Calculated properties

crystal	space group	case	method	result
Sc2Ru3Co3C2	P-4m2, no. 115	-	DFT (PBE)	mass per unit volume 7.971 g/cm3; nearest-neighbor distance averaged over all atoms 2.121 angstrom; lattice constant a 3.957 angstrom; unit-cell parameter c 7.903 angstrom; average nearest-neighbor distance at the 2-coordinate Co site 1.951 angstrom
Ba2LaTaO6	R-3, no. 148	-	DFT (PBEsol)	mean atomic volume 15.9 A^3/atom
YAgOSe	R3m, no. 160	P = 8 GPa	DFT (PBE)	mean atomic volume 17.4 A^3/atom
SnPt3S2Se6	-	2D form, uniaxially strained by +0.8% along a shortest lattice vector	GFN1-xTB (tight binding)	strain energy Es 0.393 meV per atom; uniaxial stress (tension positive) 0.413 N/m